Simulation summary

Formula & Case & Theory & Formation energy with Fermi level in mid gap [eV] \\
\hline
half-Heusler LiAlGe & Li vacancy, in the growth that favours it most & r2SCAN with HSE06 band edges & -0.05 \\